Simulation summary

1. amorphous InGaZnO4 (cooled at 270 K/ps), O atom (bonded to 1 In, 1 Ga and 1 Zn; 2.83 Å from the defect) at an O vacancy (charge +2; the missing O was bonded to 2 In and 1 Zn; nearest metals Zn at 2.0 Å, In at 2.5 Å, In at 2.6 Å, Zn at 2.8 Å and Zn at 3.0 Å): LAK on r²SCAN geometries (remark: such values missed their lab check; a learned potential made the glass; includes a lasting rearrangement of the glass) quadrupole coupling C_Q of ¹⁷O 5.42 MHz